{"formula": "Al5Ca2", "sg": "C2/m, #12", "xc": "r2SCAN", "shear modulus of elasticity [GPa]": 38.9, "Young's modulus E [GPa]": 94.7, "Poisson's ratio (μ)": 0.22, "ρ [g/cm3]": 2.36, "incompressibility K [GPa]": 55.3, "A^U": 0.25}
{"formula": "In3Te2Se", "sg": "I4/mmm, #139", "xc": "r2SCAN+rVV10", "shear modulus of elasticity [GPa]": 16.3, "Young's modulus E [GPa]": 44.2, "Poisson's ratio (μ)": 0.36, "ρ [g/cm3]": 6.68, "incompressibility K [GPa]": 51.1, "A^U": 0.23}
{"formula": "Sr2YCu2FeO7", "sg": "Ima2", "xc": "r2SCAN+U", "shear modulus of elasticity [GPa]": 63.6, "Young's modulus E [GPa]": 163, "Poisson's ratio (μ)": 0.28, "ρ [g/cm3]": 5.51, "incompressibility K [GPa]": 125, "A^U": 0.21}
{"formula": "GaMg2BaGe", "sg": "I4mm, #107", "xc": "r2SCAN", "shear modulus of elasticity [GPa]": 36.7, "Young's modulus E [GPa]": 86.7, "Poisson's ratio (μ)": 0.18, "ρ [g/cm3]": 4.33, "incompressibility K [GPa]": 45.3, "A^U": 0.26}
{"formula": "ZnPt6Ba2Ge", "sg": "C2/m, #12", "xc": "r2SCAN", "shear modulus of elasticity [GPa]": 35.1, "Young's modulus E [GPa]": 94.1, "Poisson's ratio (μ)": 0.34, "ρ [g/cm3]": 12, "incompressibility K [GPa]": 97.3, "A^U": 0.37}
{"formula": "AlFe4VSi2", "sg": "R-3m, #166", "xc": "r2SCAN", "shear modulus of elasticity [GPa]": 175, "Young's modulus E [GPa]": 430, "Poisson's ratio (μ)": 0.23, "ρ [g/cm3]": 6.95, "incompressibility K [GPa]": 262, "A^U": 0.00}
{"formula": "SnAuMg6", "sg": "P4/mmm, #123", "xc": "r2SCAN", "shear modulus of elasticity [GPa]": 26.9, "Young's modulus E [GPa]": 69.3, "Poisson's ratio (μ)": 0.29, "ρ [g/cm3]": 4.68, "incompressibility K [GPa]": 54.7, "A^U": 0.06}
{"formula": "Ir2NbTiLa", "sg": "I-4m2, #119", "xc": "r2SCAN", "shear modulus of elasticity [GPa]": 46.7, "Young's modulus E [GPa]": 127, "Poisson's ratio (μ)": 0.36, "ρ [g/cm3]": 10.7, "incompressibility K [GPa]": 151, "A^U": 0.41}